DFT results

PBE gives the (110) surface of anatase-type ZrO2 [I41/amd] (5.7 Å film) an average distance from each atom to its closest neighbor of 1.973 Å, a film thickness (nucleus to nucleus) of 4.631 Å and a minimum atomic pair distance r_min of 1.950 Å.

HSE06 predicts that the (110) surface of chalcopyrite ZnGeP2 [I-42d] (7.8 Å film) has an E_vac − E_VBM of 5.77 eV.